We ran RPBE//r2SCAN+rVV10 on the reaction O-H* + SiH(NMe2)3 → O-SiH(NMe2)2* + HNMe2 (first ligand exchange) on hydroxylated monoclinic ZrO2(-111), with 4.5 bridging OH per nm² (1.33 nm² cell) (remark: not checked against measurements; a more strongly bound state lies off this path) and found that its adsorption energy prior to reaction, negative for binding is 0.37 eV.